Q: What does HSE06 on r2SCAN geometries give for a Zn atom (bonded to 3 O; 3.61 Å from the defect) at an O vacancy (charge 0; the missing O was bonded to 4 Zn; nearest metals Zn at 1.6 Å, Zn at 1.7 Å, Zn at 1.7 Å, Zn at 2.0 Å and Zn at 3.1 Å) in amorphous Ga-Zn oxide (Ga:Zn = 1:5) (remark: such values missed their lab check; a learned potential made the glass)?
A: The C_Q(⁶⁷Zn) is 52.3 MHz.

Task: estimate the LAK on r2SCAN geometries result for a Zn atom (bonded to 4 O; 2.41 Å from the defect) at interstitial H (charge -1; as H on metal; nearest metals Ga at 1.6 Å, Zn at 2.3 Å, Zn at 2.4 Å, Ga at 2.7 Å and Zn at 3.1 Å) in a-InGaZnO (In:Ga:Zn = 1:3:2) (remark: such values missed their lab check; a learned potential made the glass; usually not the lowest form at this charge).
Answer: C_Q(⁶⁷Zn) -22.0 MHz